First-principles data

Formula & System & Method & Remark & Initial-state chemical shift of the O 1s binding energy from its mean in the defect-free film [eV] & Defect-induced initial-state shift in the O 1s binding energy of the same atom [eV] \\
\hline
glassy InGaZnO4 & O atom (bonded to 1 In, 1 Ga and 2 Zn; 3.84 Å from the defect) at interstitial H (charge -1; as a hydroxyl; nearest metals Zn at 2.5 Å, Zn at 2.5 Å, Ga at 2.7 Å, In at 2.9 Å and Ga at 3.0 Å) & DFT-r2SCAN & not checked against measurements; a learned potential made the glass; it may ionize in a larger cell; metals trap two of the electrons, and in HSE06 such forms are almost never as stable as charge +1; without the cell's charged background, about 0.2 eV higher per unit of positive charge; with the core hole its sign may differ & 0.00 & -0.12 \\